Simulation summary

## CdZnSe2 [Pmn21]
r2SCAN and r2SCAN+rVV10 results
maximum polar LO phonon wavenumber: 237 cm-1

## AgPdF6 [P-1]
DFT-r2SCAN results
mean on-site interatomic force constant (IFC) for Ag: 184 N/m
mean on-site interatomic force constant (IFC) for Pd: 731 N/m
mean on-site interatomic force constant (IFC) for F: 138 N/m